formula & system & method & remark & result \\
\hline
the reaction HCO* → CH* + O* on Ru(10-15) & - & RPBE//rev-vdW-DF2 & not checked against measurements & ΔE_rxn (species adsorbed separately) -1.12 eV \\
bare Rh(111) & Ta atom (in C8H24N4Ta; bonded to 4 N, and to Rh of the surface) of reacted Ta(NMe2)5 (split into C8H24N4Ta (on Rh) and C2H6N (on Rh)), coverage 1.01 per nm² & r2SCAN+rVV10 & other products may be lower & smallest bonded Ta–N distance 2.04 Å; maximum bond distance r_max(Ta–N) 2.34 Å; Ta–Rh bond length to the surface 2.47 Å; height above the topmost non-hydrogen atom of the adsorbate-free surface 2.4 Å \\
O vacancy filled by one H in amorphous In-Ga-Zn oxide, In:Ga:Zn atomic ratio 1:4:1 & charge -1, with H bonded to Zn at 1.83 Å, In at 2.00 Å, Zn at 2.21 Å, and 2.62 Å from the nearest O & r²SCAN & a learned potential made the glass; this method's wavenumbers just missed their lab check & largest harmonic wavenumber of the hydrogen vibrations 1187 cm⁻¹; Bader charge of H -0.51 e \\
a-HfO2 (6.7 OH/nm²) & reaction O-H* + HfCl4 → O-HfCl3* + HCl at a full inhibitor layer of hexanethiol (bound by HexSH + OH* → C6H13S* + H2O; 4.2 per nm²), less one molecule per cell,, 1.19 nm² cell & ωB97M-V//r2SCAN+rVV10 & not checked against measurements; one patch of a glass that a learned potential made & ΔEr for forming the adsorbed products from the non-interacting reactants -1.58 eV \\
gaseous ZnCp⁻ & singlet, anion of: (cyclopentadienyl)zinc & ωB97X-D3(BJ) & - & Zn–C interatomic distance (central atom to ligand) 2.767 Å \\
the gas-phase ion-pair formation e⁻ + RhH(CO)4 → Rh(CO)4⁺ + H⁻ + e⁻ & - & PBE0-D3(BJ)//ωB97X-D3(BJ) & not checked against measurements & thermodynamic energy threshold E_thr at 0 K 8.85 eV \\
the reaction CuH* + H* → Cu* + H2* on Al-terminated θ-CuAl2(001) & - & r2SCAN+rVV10//rev-vdW-DF2 & this method puts whole depositions too far uphill; the surface itself rearranges & ΔE_rxn (species adsorbed separately) 0.26 eV \\
gas-phase reaction Mo(C6H6)2 → Mo(C6H6) + C6H6 & - & a collision-limit estimate on PBE0-D3(BJ) with Lindemann falloff & not checked against measurements & decadic logarithm of the maximum rate coefficient in s⁻¹ at 300 °C in 100 Pa of N2 -12.0 \\